DFT results

Compound & Space group & Case & Functional & Remark & Result \\
\hline
In2BAs3 & P3m1 & under +3% of biaxial strain in the (0001) plane (on the ordered crystal's own axes) & DFT-PBE & - & D(E) averaged from about 0.4 eV below to about 0.4 eV above E$_{F}$ 0.089 states/eV per atom \\
LaRu$_{2}$P$_{2}$ & I4/mmm, #139 & - & DFT-PBE & - & D(E) averaged from about 0.2 eV below to about 0.2 eV above E$_{F}$ 0.536 states/eV per atom \\
VW$_{2}$Si$_{6}$ & Immm, #71 & - & MACE-MPA-0 (machine-learned potential) & - & volume 13.3 Å^3/atom \\
SnSi$_{4}$C$_{5}$ & P3m1, #156 & point defect Bi$_{\mathrm{Sn}}$, 1 out of 4 & MACE-MPA-0 (machine-learned potential) & - & substitution energy E$_{sub}$ 2.08 eV \\
Ga$_{2}$AlP$_{2}$Sb & Imm2, #44 & -2.25% biaxial strain in the (001) plane, {001} in the parent tetragonal cell & DFT-PBEsol & - & unit-cell parameter a 3.920 Å; lattice constant b 3.922 Å; c-axis lattice parameter 17.38 Å \\
AlIn$_{2}$B$_{3}$N$_{6}$ & Cm, #8 & - & MACE-MPA-0 (machine-learned potential) & - & Hill shear modulus 45.19 GPa; E$_{Hill}$ 122.2 GPa; highest Γ-point phonon frequency of the simulation cell 1026 1/cm; AlBN$_{2}$–InBN$_{2}$ mixing energy (Cm endmembers as reference) 2.261 meV per atom \\
Na2SbPN4 & I-4 & - & DFT-PBEsol & - & volume 13.0 Å^3/atom \\
LaY$_{3}$O$_{6}$ & P3m1, #156 & neutral point defect Va$_{\mathrm{Y}}$ (site 2 of 3), 30 atoms per supercell & DFT-r2SCAN & - & M$_{tot}$ per cell 3 Bohr magnetons; maximum local spin moment 0.516 Bohr magnetons \\
Ga$_{3}$Al$_{3}$N$_{5}$P & P3m1, #156 & point defect Pb$_{\mathrm{Al}}$ (site 2 of 3), 1 out of 9 & PET-OMat-S (machine-learned potential) & - & substitution energy E$_{sub}$ 5.21 eV \\
GeSb$_{2}$Te$_{4}$ & - & neutral point defect Va$_{\mathrm{Te}}$ (next to 3 Ge and 3 Sb) in a sheet, 28 atoms per supercell & WC & doubtful & IP 4.31 eV \\
GeC$_{7}$ & P$\bar{4}$3m, #215 & - & GFN1-xTB (tight binding) & - & volume 7.1 Å^3/atom \\
ZrTiGe$_{2}$Si$_{2}$ & P2, #3 & - & DFT-PBE & - & D(E) averaged from about 0.4 eV below to about 0.4 eV above E$_{F}$ 0.375 states/eV per atom \\